| formula | symmetry | system | theory | result | measured |
|---|---|---|---|---|---|
| Bi₅Te₄I | R3m, #160 | - | r2SCAN+D4 | magnetic moment per atom 0.00 μ_B/atom | - |
| Co5InGa4 | P4/mmm | - | r²SCAN | magnetic moment per atom 0.00 μ_B/atom | - |
| KCuZrSe₃ | Cmcm, #63 | - | HSE | formation energy -1.30 eV atom⁻¹ | - |
| TaNbO₅ | P-6m2, #187 | - | GGA-PBE | density 3.97 g cm⁻³; energy above the convex hull of competing phases 74 meV per atom; cohesion energy 7.07 eV atom⁻¹ | - |
| VO2(M1) | P21/c | - | r2SCAN+U | magnetic moment per atom 0.00 μ_B/atom | - |
| Hf₃N₄ | R-3m, #166 | - | GGA-PBE | formation energy -1.51 eV atom⁻¹ | - |
| V₉Ir₃Si₄ | P-4m2, #115 | - | r²SCAN | maximum local magnetic moment 0.53 μ_B; saturation magnetisation μ_0M_s 0.00 T; unsigned degree of spin polarisation at E_F 0.0 %; magnetic energy difference ΔE = E_other − E_FM (lowest-energy other order) -7.7 meV per magnetic atom | - |
| CsMnO(TeO₃) | C2/m, #12 | - | PBE+U | formation energy -1.74 eV atom⁻¹ | - |
| Ca₃MoP₃ | R-3, #148 | - | r²SCAN | magnetic moment per atom 0.00 μ_B/atom | - |
| ordered MgSe₀.₅S₀.₅ | R-3m, #166 | - | r2SCAN+rVV10 | density 3.51 g cm⁻³; energy above the convex hull of competing phases 13 meV per atom; cohesion energy 3.93 eV atom⁻¹ | - |
| cubic Rb₃Sb | - | - | HSE | calculated band gap E_g 1.10 eV | band gap = 1.0 eV (cubic, Li3Bi type, p-type) |
| CrFeB₃ | Cmcm, #63 | - | r²SCAN | atomic volume 7.8 Å^3/atom | - |
| AuVS₂ | P6₃/mmc, #194 | no spin | r²SCAN | formation energy -0.83 eV atom⁻¹ | - |
| Ca₂MnSbO₆ | P2₁/c, #14 | - | GGA-PBE | density 4.83 g cm⁻³; energy above the convex hull of competing phases 30 meV per atom; cohesion energy 5.09 eV atom⁻¹ | - |
| P₂Te₃ | Cm, #8 | - | r2SCAN+D4 | atomic volume 30.4 Å^3/atom | - |
| Cs₂MgI₄ | I4/mmm, #139 | - | HSEsol | atomic volume 44.7 Å^3/atom | - |